Simulation summary

## Sb5 Se8 [F-43m]
TM results
calculated energy band gap: 0.0 eV

## AlB2-type MgB2 [P6/mmm]
HSEsol results
calculated energy band gap: 0.0 eV
experiment: band gap 0 eV (a metal, no gap)

## Cd3 Mg2 S3 Te2 [R3m]
hybrid DFT (HSE06) results
calculated energy band gap: 1.0 eV

## As2 Si1 Zn1 [Ama2]
DFT (r2SCAN) results
calculated energy band gap: 0.0 eV
experiment: As2 Si1 Zn1 (chalcopyrite, I-42d): band gap 1.7 eV (300 K, direct)

## PuTe [Fm-3m], (110) surface, 8.7 Å film
DFT (PBEsol) results
calculated energy band gap: 0.0 eV

## Y4SbP2Bi [P4/mmm]
hybrid DFT (HSE06) results
calculated energy band gap: 0.0 eV

## In1 P1 Se1 Zn1 [R3m]
hybrid DFT (HSE06) results
calculated energy band gap: 1.7 eV

## Ca1 Mn2 N1 P1, (100)-oriented film, about 7 Å thick (on the ordered crystal's own axes), with Zn for the outermost Mn
hybrid DFT (HSE06) results
calculated energy band gap: 0.0 eV

## Eu1 K1 O3 Pd1 [C2/m]
DFT (PBEsol) results
calculated energy band gap: 0.0 eV

## C4 Fe1 Sc3 [Immm]
hybrid DFT (HSE06) results
calculated energy band gap: 0.0 eV
experiment: band gap 0 eV (a metal, no gap)

## Au1 Br4 Cl2 Cu1 Rb2 [I4/mmm]
DFT (r2SCAN) results
remark: doubtful: two programs disagree under PBEsol
calculated energy band gap: 0.4 eV

## Ga1 La1 Ni2(10-10) [P6_3/mmc], 10.8 Å film
hybrid DFT (HSE06) results
calculated energy band gap: 0.0 eV

## CuGe2As3 [Imm2]
r²SCAN-L results
calculated energy band gap: 0.0 eV

## As1 K1 Li2(11-20) [R-3m], 11.0 Å film
TASK results
calculated energy band gap: 2.3 eV

## D1a WNi4(101), 6.0 Å film
hybrid DFT (HSE06) results
calculated energy band gap: 0.0 eV

## Ir1 Ni2 Rh1 [I-4m2]
DFT (r2SCAN) results
calculated energy band gap: 0.0 eV